Simulation summary

monoclinic Ag2Ga4As2SeS3 in C2; WC (remark: doubtful: it includes the strain energy of another functional's geometry); enthalpy of mixing ΔH_mix from the I-4m2 end members AgGa2AsSe2 and AgGa2AsS2 -0.628 meV per atom